Simulation summary

Zr3TiAs4 (P3m1), (11-20) surface, 3.7 Å film by DFT-LDA → density of states within about 0.2 eV of the Fermi level 0.587 states/eV per atom
rhombohedral calcium ruthenium trioxide (R-3c, no. 167), (11-20) surface, t_film = 11.0 Å by r2SCAN meta-GGA → density of states within about 0.2 eV of the Fermi level 0.260 states/eV per atom, spin polarisation near the Fermi level -99.26 %, largest spin moment on one atom 1.207 μB
trigonal BiIn₃Au₃Sb₂ (P3m1, no. 156), (11-20) surface, t_film = 9.3 Å by DFT (PBEsol) (remark: doubtful) → density of states within about 0.2 eV of the Fermi level 0.395 states/eV per atom
orthorhombic NiZrSi (Imm2, no. 44), (100) surface, t_film = 9.8 Å by DFT (PBEsol) → density of states within about 0.2 eV of the Fermi level 0.742 states/eV per atom
AuLa₂Ge, (110) surface slab, thickness t ≈ 10 Å (ordered-cell indices) by vdW-DF-cx → density of states within about 0.2 eV of the Fermi level 0.868 states/eV per atom
RuPtP, (110) film, about 8 Å thick, with Ir for the outermost Pt by vdW-DF-cx → density of states within about 0.2 eV of the Fermi level 0.774 states/eV per atom
Ir₃Mg₂Sb, (10-10) surface slab, about 8 Å thick, orientation given in the ordered crystal's axes, with zinc in place of the outermost magnesium by optB88-vdW → density of states within about 0.2 eV of the Fermi level 0.631 states/eV per atom
Zr5Rh4Cu (P4/mmm), (110) surface, 7.0 Å film by DFT (PBEsol) → density of states within about 0.2 eV of the Fermi level 0.747 states/eV per atom
Hf2AlN (R-3m), (11-20) surface, 6.3 Å film by HSE06 hybrid DFT → density of states within about 0.2 eV of the Fermi level 0.444 states/eV per atom
orthorhombic PdNbSi (Pnma, no. 62), (010) surface, t_film = 3.7 Å by rMS-RPBEl → density of states within about 0.2 eV of the Fermi level 0.752 states/eV per atom
Ni₃GeSi₂, (001) surface slab, approximately 8 Å in thickness, {101}-oriented in the parent tetragonal frame, platinum in place of the outermost nickel by HSE12s → density of states within about 0.2 eV of the Fermi level 0.356 states/eV per atom
orthorhombic Rh₂Ge (Pnma, no. 62), (100) surface, t_film = 8.1 Å by HSE06 hybrid DFT → density of states within about 0.2 eV of the Fermi level 0.458 states/eV per atom